Computed values

| Crystal | System | Functional | Remark | Adsorption energy (negative if bound) [eV] |
|---|---|---|---|---|
| N,N'-dimethyl-2,4-pentanediimine (enamine) adsorbed on α-cristobalite SiO2(101) with 4.9 single silanols per nm² | coverage 0.61 per nm², intact | rev-vdW-DF2//r2SCAN+rVV10 | the same calculation in r2SCAN+rVV10 missed its lab check; at best metastable, as a reacted form is lower in r2SCAN+rVV10 | -1.07 |